DFT results

HfLu2MgO6 [R-3] by MACE-MPA-0 (machine-learned potential) → frequency of the lowest Γ-point optical mode (negative values denote imaginary frequencies) 107.5 cm^-1